Calculated properties

CaZn3Te4 in P-4m2 was studied in PBEsol (remark: doubtful: the cell is unstable against strain in DFT), where its elastic stiffness c11 equals 69.51 GPa, its elastic stiffness c12 equals 19.09 GPa, its elastic stiffness c13 equals 35.46 GPa, its elastic stiffness c33 equals 66.08 GPa and its elastic stiffness c44 equals -21.90 GPa.

trigonal TiW2CN2 in P3m1, no. 156 was studied in r2SCAN+rVV10, where its cell volume per atom equals 10.1 Å3/atom.

Within HSE06+D3(BJ), ZrS2 in R-3m is found to have a calculated lowest direct bandgap of 2.406 eV.

cubic ZnLaYAl in F-43m, no. 216 was studied in LAK, where its DOS within ~0.2 eV of E_F equals 0.625 states/eV per atom and its Fermi velocity averaged over the Fermi surface equals 3.907 10⁵ m/s.